Sr2Al3Sn in R-3m was studied in HSEsol, where its density of states within about 0.4 eV of the Fermi energy equals 0.334 states/eV per atom.